1. MnHfAs2O8 (I-4m2), neutral O vacancy (3-fold site), 36-atom cell: r2SCAN meta-GGA (remark: not the ground state) net spin moment of the cell 15 μB, largest spin moment on one atom 4.433 μB
2. tetragonal CdHg2SeTe2 (#119), substitutional Sb impurity at the Te site (Sb_Te), substituted fraction x = 1/10: r²SCAN+D4 (remark: doubtful) net spin moment of the cell 0.250 μB, largest spin moment on one atom 0.037 μB
3. orthorhombic NaNb3O8 (#72), substitutional Ti impurity at the Nb site (Ti_Nb) (8-fold site), substituted fraction x = 1/6: r2SCAN meta-GGA (remark: doubtful: the moment doesn't fit the electron count, so bands are partly filled on this k-mesh) net spin moment of the cell 0.720 μB, largest spin moment on one atom 0.076 μB
4. cubic Rb2LiInF6 (#225), substitutional Sr impurity at the Rb site (Sr_Rb), substituted fraction x = 1/8: r2SCAN meta-GGA (remark: doubtful) net spin moment of the cell 0.407 μB
5. orthorhombic ordered In0.6Al0.4As0.2Sb0.8 (#44), neutral Al vacancy defect (Vac_Al) (next to 2 As and 2 Sb), supercell size: 30 atoms: DFT (PBEsol) (remark: doubtful) net spin moment of the cell 0.279 μB, largest spin moment on one atom 0.025 μB
6. InTe, neutral In vacancy defect (Vac_In) in a sheet, supercell size: 36 atoms: DFT (PBEsol) net spin moment of the cell 0.999 μB, largest spin moment on one atom 0.033 μB
7. tetragonal Mg3Ga2Si3N8 (#81), neutral Mg antisite on the Ga site (Mg_Ga) (site 2 of 2), supercell size: 32 atoms: DFT (PBEsol) net spin moment of the cell 0.965 μB, largest spin moment on one atom 0.091 μB
8. cubic CsVCl6 (#216), substitutional Se impurity at the Cl site (Se_Cl), substituted fraction x = 1/24: DFT (PBEsol) net spin moment of the cell 1 μB, largest spin moment on one atom 0.297 μB
9. β-ZnP2, substitutional Pd impurity at the P site (Pd_P) (site 1 of 4), substituted fraction x = 1/32: DFT (PBEsol) (remark: doubtful: the cell isn't fully relaxed) net spin moment of the cell 0.000 μB, largest spin moment on one atom 0.000 μB
10. trigonal InSb (#156), substitutional Te impurity at the In site (Te_In), substituted fraction x = 1/18: r2SCAN meta-GGA (remark: doubtful: the moment doesn't fit the electron count, so bands are partly filled on this k-mesh) net spin moment of the cell 0.750 μB, largest spin moment on one atom 0.207 μB
11. orthorhombic Ga3Al2B3P8 (#16), substitutional Ge impurity at the Ga site (Ge_Ga) (site 2 of 2), substituted fraction x = 1/6: DFT (PBEsol) (remark: doubtful) net spin moment of the cell 0.110 μB, largest spin moment on one atom 0.011 μB
12. Na2CdTiO4 (I-4), N substituting for O, 1 in 16: EV93 net spin moment of the cell 0.999 μB, largest spin moment on one atom 0.544 μB
13. B1 SrO, substitutional Br impurity at the O site (Br_O), substituted fraction x = 1/16: optPBE-vdW (remark: doubtful: the moment doesn't fit the electron count, so bands are partly filled on this k-mesh) net spin moment of the cell 0.776 μB, largest spin moment on one atom 0.021 μB
14. rhombohedral MnNiF6 (#148), substitutional Mg impurity at the Mn site (Mg_Mn), substituted fraction x = 1/4: MVS net spin moment of the cell 19 μB, largest spin moment on one atom 3.044 μB
15. trigonal ordered Mg0.25Zn0.75S (#156), neutral Zn vacancy defect (Vac_Zn) (site 5 of 6), supercell size: 48 atoms: r2SCAN meta-GGA (remark: doubtful: the moment doesn't fit the electron count, so bands are partly filled on this k-mesh) net spin moment of the cell 1.75 μB, largest spin moment on one atom 0.242 μB
16. TaOCl2Br (C2/m), neutral Ta vacancy, 30-atom cell: vdW-DF2 net spin moment of the cell 1.001 μB, largest spin moment on one atom 0.172 μB
17. beta-Li3TaO4 (#15), substitutional Ru impurity at the Ta site (Ru_Ta), substituted fraction x = 1/4: DFT (PBEsol) net spin moment of the cell 3 μB
18. ferroelectric LiNbO3 (#161), substitutional Si impurity at the Li site (Si_Li), substituted fraction x = 1/8: r²SCAN+rVV10 net spin moment of the cell 3 μB, largest spin moment on one atom 0.268 μB
19. rhombohedral ordered Cd0.375Hg0.125Zn0.5Te (#160), substitutional vanadium impurity at the Zn site (site 2 of 4), substituted fraction x = 1/12: r²SCAN+D3(BJ)-ATM net spin moment of the cell 3 μB, largest spin moment on one atom 2.636 μB
20. chalcopyrite ZnSiAs2, substitutional Hf impurity at the Zn site (Hf_Zn), 10% Hf doping: r2SCAN meta-GGA net spin moment of the cell 1.999 μB, largest spin moment on one atom 0.808 μB
21. trigonal RbFeS2O8 (#147), neutral O vacancy defect (Vac_O) (4-fold site), supercell size: 36 atoms: DFT (PBEsol) (remark: not the ground state) net spin moment of the cell 15 μB, largest spin moment on one atom 3.920 μB
22. layered hexagonal MgMoN2, substitutional Lu impurity at the Mo site (Lu_Mo), substituted fraction x = 1/8: HSE06 hybrid DFT (remark: doubtful) net spin moment of the cell 0.778 μB, largest spin moment on one atom 0.180 μB
23. trigonal Hf2TiSiC4 (#156), substitutional Ta impurity at the Ti site (Ta_Ti), substituted fraction x = 1/4: MS-B86bl (remark: doubtful) net spin moment of the cell 0.253 μB, largest spin moment on one atom 0.023 μB
24. monoclinic Ag2ZnSiO4 (#7), substitutional Re impurity at the Zn site (Re_Zn), substituted fraction x = 1/4: r²SCAN+D3(BJ)-ATM net spin moment of the cell 3 μB, largest spin moment on one atom 1.576 μB